Computed values

optB88-vdW//rev-vdW-DF2 predicts that the reaction IrCp(CO)* → Ir(CO)* + (Cp)* on Ir(100) (remark: this method puts whole depositions too far uphill; an adsorbate's ring lies on the surface, and has nearly left its metal) has a reaction energy (each species adsorbed separately) of -0.46 eV.